Simulation summary

r2SCAN run on TiRhPtIn [I-4m2] finished: DOS at EF with SOC = 0.21 per eV per atom
r2SCAN run on Hf2Zn [I4/mcm] finished: DOS at EF with SOC = 0.74 per eV per atom, cohesive energy Ec including the spin-orbit interaction = 4.66 eV atom⁻¹
r2SCAN run on Sc4Pt3Ge [R-3m] finished: DOS at EF with SOC = 0.55 per eV per atom
r2SCAN run on Y2IrGa [P21/m] finished: DOS at EF with SOC = 0.81 per eV per atom
r2SCAN run on HfTi2Fe9 [R-3m] finished: DOS at EF with SOC = 0.39 per eV per atom, cohesive energy Ec including the spin-orbit interaction = 4.87 eV atom⁻¹
r2SCAN run on Zr3Sn4Sb2 [C2] finished: DOS at EF with SOC = 0.33 per eV per atom
r2SCAN run on NbNi2Ir [P4/mmm] finished: DOS at EF with SOC = 0.34 per eV per atom, cohesive energy Ec including the spin-orbit interaction = 5.86 eV atom⁻¹
r2SCAN run on Y3PdAu2 [P4/mmm] finished: DOS at EF with SOC = 0.65 per eV per atom